MACE-MPA-0 (machine-learned potential) predicts that intermetallic Pd2Bi (Cmc21, orthorhombic) has a lowest zone-center optical phonon frequency (negative if imaginary) of 32.40 1/cm. MACE-MPA-0 (machine-learned potential) gives ordered Cd0.75Hg0.25S0.5Te0.5 (Pm, monoclinic) a lowest zone-center optical phonon frequency (negative if imaginary) of 27.33 1/cm. Stillinger-Weber (force field) gives ordered Hg0.25Zn0.75Se0.25Te0.75 (Amm2, orthorhombic) a lowest zone-center optical phonon frequency (negative if imaginary) of 54.45 1/cm. PET-OMAD-S (machine-learned potential) gives ordered SnHgSe0.5Te1.5 (I4/mmm, tetragonal) a lowest zone-center optical phonon frequency (negative if imaginary) of -53.18 1/cm.